First-principles data

α-cristobalite SiO2(101) slab terminated by 4.9 single Si–OH groups per nm² of surface, etch step (*NH)Si(CH3)3 + HCl(g) → *NH2 + SiCl(CH3)3(g) (HCl breaking the last Si-N back bond), 1.63 nm² cell / rev-vdW-DF2//r2SCAN+rVV10 (remark: r2SCAN+rVV10 missed its lab check on barriers; a higher saddle may lie on the way; the saddle covers only a later part of the step) / ΔE‡ relative to the adsorbed reactants: 1.05 eV / E(TS) − E(separated reactants): 0.17 eV